Computed values

When the NbNiAs (100) surface in Pnma, #62 (9.4 Å thick layer) is calculated with r²SCAN, the average nearest-neighbour interatomic distance is 2.424 Å, the geometric slab thickness excluding atomic radii is 9.174 Å and the minimum distance between any two atoms is 2.241 Å. We ran r²SCAN on a slab cut parallel to the (100) plane of Ti2In5 (around 10 angstroms thick, outermost indium swapped out for cadmium) and found that its net magnetic moment μ is 0.40 μ_B/atom. We ran HSE06 on the Ru2NiCuAl4 (100) surface in I4mm, #107 (8.0 Å thick layer) and found that its DOS near E_F (about ±0.2 eV) is 0.347 states/eV per atom. When ordered MoS1.5Te0.5 in C2/m, #12 is calculated with LDA (remark: doubtful: it includes the strain energy of another functional's geometry), the E_form is -0.88 eV/atom. When the PtAuSn4 (101) surface in P4/mmm, #123 (7.6 Å thick layer) is calculated with r²SCAN, the γ_surf is 0.40 J m-2. We ran MACE-MPA-0 (machine-learned potential) on O_N in NaTaN2 in I-42d, #122 (site fraction 1/16) and found that its substitution energy is -2.81 eV. We ran HSE06 on Y_Au in L12 Au3Cu (site fraction 1/24) and found that its DOS near E_F (about ±0.4 eV) is 0.265 states/eV per atom. When CrTa2NbC4 in R3m is calculated with PBEsol+DMFT, the largest persistent d-electron local moment in the paramagnet is 1.479 Bohr magnetons and the maximum instantaneous local moment of a d shell is 2.328 Bohr magnetons. When ordered Ge0.5Si4.5C in Pmm2, #25 is calculated with r²SCAN, the unit cell dimension a is 3.603 Å, the lattice constant b is 3.604 Å and the cell length c is 15.30 Å. When CoRhAs2S2 in P21, #4 is calculated with MACE-MPA-0 (machine-learned potential), the E_form is -0.52 eV/atom. We ran PBEsol on Al_Ge in YPt2Ge in Pnma, #62 (site fraction 1/8) and found that its substitution energy is -0.50 eV. We ran r²SCAN on the NbRh2Zn (100) surface in I4/mmm, #139 (4.0 Å thick layer) and found that its γ_surf is 2.31 J m-2. We ran rVV10 on neutral v_S (site 2 of 4) in MnS2 in Pm, #6 (24-atom supercell) and found that its DOS near E_F (about ±0.4 eV) is 0.296 states/eV per atom and its spin polarisation near the Fermi level is -2.16 %. When Al_Si (next to 1 Ir, 7 Nb and 1 Si) in Nb2IrSi2 in C2/m, #12 (site fraction 1/12) is calculated with r²SCAN, the DOS near E_F (about ±0.4 eV) is 0.444 states/eV per atom. When the (010) surface of YAlN2 in Pna21 (10.5 Å film) is calculated with LDA, the IP is 4.24 eV. When a sheet of MoVTe4 in Cm (1 layer) is calculated with r²SCAN (remark: doubtful), the DOS near E_F (about ±0.2 eV) is 0.413 states/eV per atom. When neutral v_Cu (site 2 of 2) in MgCu2P2O8 in P1, #1 (26-atom supercell) is calculated with GAM, the calculated widest gap in the density of states around E_F is 4.362 eV and the calculated occupied-unoccupied gap is 0.000 eV. We ran PBEsol on PtBiSb in P213 and found that its E_form is -0.36 eV/atom. We ran GAM on Ca3ScNBiSb in C2/c, #15 and found that its calculated band gap E_g is 0.00 eV. We ran r2SCAN+SOC on neutral v_Y (3-fold site) in Y5Ga2Sn in Fmmm, #69 (pure-element reservoirs, 32-atom supercell) (remark: doubtful: it includes the strain energy of another functional's geometry) and found that its formation energy E_f is 2.21 eV. When the (11-20) surface of Hf4InC2As in P-6m2 (8.3 Å film) is calculated with r2SCAN+SOC, the E_vac − E_F is 3.63 eV. When Sc2Se3 in P21/m, #11 is calculated with PBEsol (remark: doubtful), the average electron effective mass is 0.68 m₀. When the Ir2PtNiAl4 (110) surface in P4mm, #99 (4.2 Å thick layer) is calculated with r2SCAN+rVV10, the E_vac − E_F is 5.05 eV. When neutral As_Ga (site 4 of 4) in ordered GaP0.125As0.875 in Cmm2, #35 (pure-element reservoirs, 32-atom supercell) is calculated with LDA (remark: doubtful: it includes the strain energy of another functional's geometry), the formation energy E_f is 2.13 eV.